| crystal | system | functional | remark | result |
|---|---|---|---|---|
| oxygen vacancy (V_O) close to the interface between amorphous HfO2 and amorphous In3GaZn2O8 | site with 2 Ga and 2 In neighbors in amorphous In3GaZn2O8, 2.9 Å away from interface 1 | hybrid DFT (HSE06) | one site in one model; one charge is only metastable; the glass itself may hold the carrier; includes a wider rearrangement of the stack; not converged with the cell's size; a charge may be bound only by the small cell; a lower structure may be missing; this method missed its lab check; includes rebonding | vertical defect level above the valence band edge of amorphous In3GaZn2O8, charge state +1 to +2 1.57 eV; reorganization energy in the final charge state, q = +1 → +2 1.31 eV; configuration-coordinate difference ΔQ between the +2 and +1 charge states 21.3 amu^½ Å |
| oxygen vacancy (V_O) close to the interface between amorphous Al2O3 and amorphous In3GaZn2O8 | site with 3 In and 1 Zn neighbors in amorphous In3GaZn2O8, 2.6 Å away from interface 1 | hybrid DFT (HSE06) | one site in one model; a metastable level; the glass itself may hold the carrier; not converged with the cell's size; this method missed its lab check; includes rebonding | vertical defect level above the valence band edge of amorphous In3GaZn2O8, charge state 0 to +1 0.46 eV; reorganization energy in the final charge state, q = 0 → +1 1.56 eV; configuration-coordinate difference ΔQ between the +1 and 0 charge states 18.4 amu^½ Å |